Calculated properties

formula & symmetry & functional & result \\
\hline
Zn2SnSe4 & I-42m & r²SCAN & ordinary refractive index 2.657; index of refraction for c-polarized light 2.697 \\
CaMg2CrN4 & Pmn21 & r²SCAN & refractive index for light polarized along the a axis 2.356; n (E ∥ b) 2.297; index of refraction for c-polarized light 2.339 \\
InN3O9 & Cc & r²SCAN & refractive index n for polarisation along θ = 83° from z, φ = 180° from x 1.503; n (E ∥ b) 1.517; refractive index n for polarisation along θ = 7° from z, φ = 0° from x 1.545 \\
Y2Bi2O7 & Cm & r²SCAN & n (E ∥ b) 2.187; refractive index n for polarisation along θ = 27° from z, φ = 0° from x 2.255; refractive index n for polarisation along θ = 63° from z, φ = 180° from x 2.320 \\
Ba3B6O11(OH)2 & Pc & r²SCAN & refractive index n for polarisation along θ = 31° from z, φ = 180° from x 1.674; n (E ∥ b) 1.684; refractive index n for polarisation along θ = 59° from z, φ = 0° from x 1.687 \\
Mo2ZnO7 & P21 & r²SCAN & n (E ∥ b) 1.839; refractive index n for polarisation along θ = 74° from z, φ = 180° from x 1.884; refractive index n for polarisation along θ = 16° from z, φ = 0° from x 1.938 \\
GaInZnSe3S & P1 & r²SCAN & refractive index n for polarisation along θ = 79° from z, φ = 148° from x 2.520; refractive index n for polarisation along θ = 56° from z, φ = −115° from x 2.528; refractive index n for polarisation along θ = 36° from z, φ = 43° from x 2.550 \\
Zr4O5N2 & I4cm & r²SCAN & ordinary refractive index 2.445; index of refraction for c-polarized light 2.443 \\
NbCu3Te3Se & R3m & r2SCAN and r2SCAN+rVV10 & ordinary refractive index 3.012; index of refraction for c-polarized light 2.908 \\
chalcopyrite LiInTe2 & I-42d & r²SCAN & ordinary refractive index 2.511; index of refraction for c-polarized light 2.589 \\
ScAlCO & P63mc & r²SCAN & ordinary refractive index 2.777; index of refraction for c-polarized light 2.377 \\
ordered HfSe1.5S1.5 & Pm & r²SCAN & refractive index n for polarisation along θ = 3° from z, φ = 180° from x 2.338; refractive index n for polarisation along θ = 87° from z, φ = 0° from x 2.928; n (E ∥ b) 3.005 \\